When polar orthorhombic (Pca21) ZrO2 with In on 12.5% of the cation sites and Ta on 12.5% of the cation sites (stress-free, one quasi-random Zr24In4Ta4O64 cell, single domain, axis 1 the long one and 3 along the polarization as counted from fluorite) is calculated with HSE06 (remark: not checked against measurements), the piezoelectric coefficient e33 is -1.83 C/m2, the piezoelectric coefficient e31 is -3.28 C/m2, the piezoelectric coefficient e32 is -2.02 C/m2, the piezoelectric coefficient e15 is -0.51 C/m2 and the piezoelectric coefficient e24 is 0.51 C/m2.

When the reaction O-H* + MoO2Cl2 → O-MoO2Cl* + HCl on amorphous WO3 with 4.1 OH per nm² (a model of tungsten's native oxide) (1.46 nm² cell) is calculated with HSE06-D3(BJ)//r2SCAN+rVV10 (remark: r2SCAN+rVV10 missed its lab check on barriers; a lower path may exist; one patch of a glass that a learned potential made; other bonds change too), the E_TS − E_IS, with the adsorbed state as initial state (IS) is 0.55 eV and the ΔE‡ relative to the separated reactants is -0.32 eV.